r2SCAN+U predicts that monazite-type CrLaO4 has a theoretical band-gap energy of 0.56 eV.

r2SCAN+rVV10 gives Bi4BaTlRb2O12 [#123] a theoretical band-gap energy of 0.00 eV.